Computed values

Crystal & Symmetry & Theory & B_0 [GPa] \\
\hline
Zr₄FeCoP₂ & No. 6 & r2SCAN & 150 \\